We ran transition-state theory on r2SCAN+rVV10 with PBEsol's prefactor on a single Ag adatom at an A step (with a square microfacet) of Pt(111) (remark: this method missed its lab check on barriers; the slab's magnetism may be an artefact; only a scale, as the barrier is under 3 kT) and found that its adatom jump rate per path on the terrace at 250 °C is 9.1e+10 s⁻¹ and its adatom jump rate per path on the terrace at 400 °C is 1.7e+11 s⁻¹.

When a single Pd adatom at a triangular-microfacet step edge (B step) on the (111) face of Au is calculated with transition-state theory on r2SCAN+rVV10 (remark: this method missed its lab check on barriers; only a scale, as the barrier is under 3 kT), the adatom jump rate per path on the terrace at 100 °C is 2e+11 s⁻¹, the adatom jump rate per path on the terrace at 250 °C is 4.1e+11 s⁻¹ and the adatom jump rate per path on the terrace at 400 °C is 6e+11 s⁻¹.

When a single Mn adatom at an A step (with a square microfacet) of Zn(0001) is calculated with transition-state theory on r2SCAN+rVV10 (remark: this method missed its lab check on barriers; the adatom is metastable, as it's lower once it enters or rearranges the surface; the prefactor is assumed, and may be tenfold off), the adatom jump rate per path on the terrace at 25 °C is 1.2e+11 s⁻¹.

We ran transition-state theory on PBEsol on a single Cu adatom at an A step (with a square microfacet) of Ti(0001) (remark: the same calculation in r2SCAN+rVV10 missed its lab check on barriers; only a scale, as the barrier is under 3 kT) and found that its adatom jump rate per path on the terrace at 25 °C is 2.5e+11 s⁻¹, its adatom jump rate per path on the terrace at 100 °C is 3.9e+11 s⁻¹, its adatom jump rate per path on the terrace at 250 °C is 6.4e+11 s⁻¹ and its adatom jump rate per path on the terrace at 400 °C is 8.4e+11 s⁻¹.

We ran transition-state theory on PBEsol on a single Al adatom at a triangular-microfacet step edge (B step) on the (111) face of Pd (remark: the same calculation in r2SCAN+rVV10 missed its lab check on barriers; the adatom is metastable, as it's lower once it enters or rearranges the surface; the program warned about an electronic state; only a scale, as the barrier is under 3 kT) and found that its adatom jump rate per path on the terrace at 400 °C is 2.6e+11 s⁻¹.

When a single Hf adatom at an A step (with a square microfacet) of Cu(111) is calculated with transition-state theory on r2SCAN+rVV10 (remark: this method missed its lab check on barriers; the adatom is metastable, as it's lower once it enters or rearranges the surface; only a scale, as the barrier is under 3 kT), the adatom jump rate per path on the terrace at 25 °C is 1.5e+11 s⁻¹, the adatom jump rate per path on the terrace at 100 °C is 2.3e+11 s⁻¹, the adatom jump rate per path on the terrace at 250 °C is 3.9e+11 s⁻¹ and the adatom jump rate per path on the terrace at 400 °C is 5.2e+11 s⁻¹.